Simulation summary

α-aluminium oxide, aluminum monovacancy, charge +1, spin 1, about C1 symmetry, nucleus: Al with 6 O at 1.82 to 1.98 Å, 1.93 Å from the atom with the most spin / DD-PBE0 on HSE06 geometries (remark: the state is in doubt) / ²⁷Al CQ: 3.20 MHz / Voronoi spin population of the atom: -0.007 electrons